amorphous-phase Ga₂O₃, Ga atom (bonded to 4 O; 3.39 Å from the defect) (the lower in coupling of 2 such) at interstitial H (charge -1; as a hydroxyl; nearest metals Ga at 2.4 Å, Ga at 2.6 Å, Ga at 3.0 Å, Ga at 3.4 Å and Ga at 3.4 Å) / LAK on r2SCAN geometries (remark: such values missed their lab check; a learned potential made the glass; metals trap two of the electrons; includes a lasting rearrangement of the glass) / ⁷¹Ga QCC (C_Q): -20.2 MHz
amorphous Ga-Zn-O with Ga:Zn = 5:1, Ga atom (bonded to 4 O at 1.80 to 1.87 Å), defect-free, quenched sample 6 / LAK on r2SCAN geometries (remark: such values missed their lab check; a learned potential made the glass) / ⁷¹Ga QCC (C_Q): -15.7 MHz
amorphous In-Ga-O with In:Ga = 1:2, Ga atom (bonded to 5 O; 2.35 Å from the defect) at interstitial H (charge +1; as a hydroxyl; nearest metals Ga at 2.3 Å, Ga at 2.4 Å, In at 2.8 Å, Ga at 3.0 Å and Ga at 3.0 Å) / r²SCAN (remark: such values missed their lab check; a learned potential made the glass) / ⁷¹Ga QCC (C_Q): 24.4 MHz / quadrupolar asymmetry: 0.69
amorphous Ga-Zn oxide (Ga:Zn = 1:1), Ga atom (bonded to 4 O at 1.81 to 1.92 Å) (the 2nd highest in coupling of 6 such), defect-free, quenched sample 3 / r2SCAN with semicore states (remark: such values missed their lab check; a learned potential made the glass) / ⁷¹Ga QCC (C_Q): 15.1 MHz
amorphous Ga-Zn-O with Ga:Zn = 2:1, Ga atom (bonded to 5 O; 3.86 Å from the defect) at interstitial H (charge -1; as H on metal; nearest metals Zn at 1.7 Å, Ga at 1.7 Å, Ga at 3.2 Å, Ga at 3.3 Å and Ga at 3.4 Å) / LAK on r2SCAN geometries (remark: such values missed their lab check; a learned potential made the glass; usually not the lowest form at this charge; includes a lasting rearrangement of the glass) / ⁷¹Ga QCC (C_Q): -11.8 MHz
amorphous In-Ga-O with In:Ga = 1:5, Ga atom (bonded to 5 O; 2.32 Å from the defect) at an O vacancy holding one H (charge +1; as H on metal; the missing O was bonded to 4 Ga; nearest metals Ga at 1.9 Å, Ga at 2.2 Å, Ga at 2.3 Å, Ga at 2.5 Å and Ga at 3.3 Å) / HSE06 on r2SCAN geometries (remark: such values missed their lab check; a learned potential made the glass) / ⁷¹Ga QCC (C_Q): -16.8 MHz
amorphous 3:2:1 indium-gallium-zinc oxide, Ga atom (bonded to 5 O at 1.86 to 2.04 Å), defect-free, quenched sample 7 / LAK on r2SCAN geometries (remark: such values missed their lab check; a learned potential made the glass) / ⁷¹Ga QCC (C_Q): 11.8 MHz
amorphous 3:1:1 indium-gallium-zinc oxide, Ga atom (bonded to 5 O; 3.81 Å from the defect) at an O vacancy with one H 4.0 Å away (charge -1; as H on metal; the missing O was bonded to 2 In and 2 Zn; the metals nearest to the vacant site are Ga at 1.6 Å, In at 1.6 Å, Zn at 2.1 Å, Ga at 3.2 Å and Zn at 3.4 Å) / LAK on r2SCAN geometries (remark: such values missed their lab check; a learned potential made the glass; it may ionize in a larger cell; metals trap two of the electrons, and in HSE06 such forms are almost never as stable as charge +1) / ⁷¹Ga QCC (C_Q): 13.4 MHz
amorphous 2:3:1 indium-gallium-zinc oxide, Ga atom (neighbours O at 1.83, 1.90, 1.91 and 1.94 Å; H at 1.74 Å; nearest metal In at 3.08 Å; 1.74 Å from the defect) at an O vacancy holding one H (charge +1; as H on metal; the missing O was bonded to 2 In and 2 Ga; nearest metals In at 2.1 Å, Ga at 2.2 Å, Ga at 2.4 Å, In at 2.5 Å and Zn at 2.9 Å) / r²SCAN (remark: such values missed their lab check; a learned potential made the glass) / ⁷¹Ga QCC (C_Q): 22.8 MHz / quadrupolar asymmetry: 0.23
amorphous 4:1:1 indium-gallium-zinc oxide, Ga atom (bonded to 4 O at 1.79 to 1.89 Å), defect-free, quenched sample 6 / LAK on r2SCAN geometries (remark: such values missed their lab check; a learned potential made the glass) / ⁷¹Ga QCC (C_Q): 21.4 MHz
amorphous 1:2:1 indium-gallium-zinc oxide, Ga atom (neighbours O at 1.87, 1.87, 1.89, 2.01 and 2.16 Å; nearest metal Zn at 2.83 Å; 2.48 Å from the defect) at an O vacancy (charge +2; the missing O was bonded to 2 Ga and 1 Zn; nearest metals Ga at 2.5 Å, Zn at 2.7 Å, Ga at 2.7 Å, Ga at 2.9 Å and Ga at 3.1 Å) / LAK on r2SCAN geometries (remark: such values missed their lab check; a learned potential made the glass) / ⁷¹Ga QCC (C_Q): 32.0 MHz / quadrupolar asymmetry: 0.69
amorphous 1:4:1 indium-gallium-zinc oxide, Ga atom (bonded to 4 O; to 5 O without the defect; 3.96 Å from the defect) at an O vacancy holding one H (charge -1; as H on metal; the missing O was bonded to 1 In and 3 Ga; nearest metals Ga at 1.8 Å, Ga at 2.0 Å, In at 2.5 Å, Ga at 2.5 Å and Ga at 3.1 Å) / LAK on r2SCAN geometries (remark: such values missed their lab check; a learned potential made the glass; metals trap two of the electrons, and in HSE06 such forms are almost never as stable as charge +1) / ⁷¹Ga QCC (C_Q): -17.0 MHz
amorphous 1:3:2 indium-gallium-zinc oxide, Ga atom (neighbours O at 1.85, 1.85, 1.85 and 1.87 Å; nearest metal Zn at 3.10 Å; 3.13 Å from the defect) at interstitial H (charge +1; as a hydroxyl; nearest metals Ga at 2.4 Å, Zn at 2.6 Å, In at 3.0 Å, Ga at 3.1 Å and Zn at 3.3 Å) / HSE06 on r2SCAN geometries (remark: such values missed their lab check; a learned potential made the glass) / ⁷¹Ga QCC (C_Q): 10.6 MHz / quadrupolar asymmetry: 0.48